1. La$_2$Au$_{17}$(10$\bar{1}$1) surface [#166]: DFT (r2SCAN) specific surface energy 0.83 J m-2
2. Zr4HO [I41md], (100) surface: DFT (r2SCAN) specific surface energy 1.90 J m-2
3. AgBi3S5 [C2/m], (11-1) surface: r2SCAN+rVV10 specific surface energy 0.50 J m-2
4. YRu2Ge2 [I4/mmm], (001) surface: DFT (r2SCAN) specific surface energy 1.29 J m-2
5. sigma-phase Ta$_{11}$Pt$_4$(111) surface: DFT (r2SCAN) specific surface energy 2.83 J m-2
6. Hg8Se7S [F-43m], (210) surface: DFT (r2SCAN) specific surface energy 0.26 J m-2
7. HfRhSn(11$\bar{2}$1) surface [#189]: DFT (r2SCAN) specific surface energy 1.32 J m-2
8. Sr$_2$Pd$_2$Sn(100) surface [#15]: r2SCAN+rVV10 specific surface energy 0.83 J m-2
9. Zn$_4$SeS$_3$(11$\bar{2}$3) surface [#160]: DFT (r2SCAN) specific surface energy 0.67 J m-2
10. Nb$_5$W$_3$(10$\bar{1}$1) surface [#166]: DFT (r2SCAN) specific surface energy 3.04 J m-2
11. Ce4Rh12Si [Im-3m], (321) surface: DFT (r2SCAN) specific surface energy 1.84 J m-2
12. MgCd$_3$S$_4$(110) surface [#215]: r2SCAN+rVV10 specific surface energy 0.63 J m-2